Simulation summary

With r²SCAN, we obtain for TmNiAl [P-62m] a reflectance (450 nm) of 53 %, a reflectance (550 nm) of 54 %, a reflectance (633 nm) of 49 % and a reflectance (650 nm) of 48 %.
Calculations on TiRh6Ge [P4/mmm] with r²SCAN yield a reflectance (450 nm) of 69 %, a reflectance (550 nm) of 67 %, a reflectance (633 nm) of 67 % and a reflectance (650 nm) of 66 %.